| crystal | space group | case | functional | result |
|---|---|---|---|---|
| CdHgC4N4Se4 | P1 | I substituting for Se, 1 in 8 | DFT (LDA) | total spin magnetic moment of the cell 0.932 μB; largest single-site spin moment (m_max) 0.339 μB |
| Y4Ag | I4/mmm | - | SevenNet-l3i5 (machine-learned potential) | C44 21.08 GPa; ν_VRH 0.328; polycrystalline longitudinal sound velocity 3.683 km/s; v_t (polycrystal) 1.864 km/s; elastic-constant Debye temperature T_D 201.4 K |
| MgGa2GeN4 | I-42m | (100) surface, 9.2 Å film | hybrid DFT (HSE06) | calculated band gap E_g 0.92 eV |
| ordered AlAs0.5Sb0.5 (010) | Pmc21 | 14.4-Å-thick slab | PET-MAD-S 1.6 (machine-learned potential) | specific surface energy 0.62 J/m^2 |
| Ta3Mn | Pm-3n | - | DFT-PBEsol | density of states within about 0.4 eV of the Fermi energy 1.060 states/eV per atom |
| Ti3Pt2PdZn2Al | Amm2 | neutral Pt vacancy defect (VPt), 27 atoms/cell | hybrid DFT (HSE06) | density of states within about 0.4 eV of the Fermi energy 0.543 states/eV per atom |
| Ti3NbGe8 | C222 | W atom occupying a Ti lattice site (WTi) (site 2 of 2), sublattice concentration 1/6 | PET-OMat-S (machine-learned potential) | substitution energy 1.54 eV |
| CoPt2Ni | Pmm2 | - | EAM (force field) | volume 12.8 Å³ per atom |
| Sr2CaCu2 | P4/mbm | Cd substituting for Ca, 1 in 6 | WC | density of states within about 0.4 eV of the Fermi energy 0.633 states/eV per atom |
| TiAl | Pmma | Zr substituting for Ti (next to 6 Al and 6 Ti), 1 in 16 | vdW-DF3-opt2 | density of states within about 0.4 eV of the Fermi energy 0.992 states/eV per atom |
| AgBiSF2 (110) | Cmcm | 11.0-Å-thick slab | r²SCAN+D3(BJ) | ionization potential 6.07 eV |
| Sc6IrTeSe | P-62c | - | DFT (r2SCAN) | density ρ 5.809 g/cm^3; average nearest-neighbor distance 2.833 Å; unit cell dimension a 7.621 Å; c 7.599 Å; average distance d_avg from Te to the 9 nearest atoms 3.004 Å; average distance d_avg from Se to the 9 nearest atoms 2.979 Å |